DFT results

Crystal  Space group  System  Method  Result
WPtS<sub>4</sub>  P-6m2  -2% biaxial strain parallel to (0001)  PBE+D3(BJ)  lattice constant a 3.181 Å; lattice constant c 12.03 Å; density 7.990 g/cm³; mean distance to the nearest neighbour 2.416 Å; shortest distance from W to its first shell of neighbours 2.414 Å; longest distance from W to its first shell of neighbours 2.414 Å
orthorhombic magnesium germanium nitride  -  -1% biaxial strain parallel to (001)  LDA  volume 11.3 Å³ per atom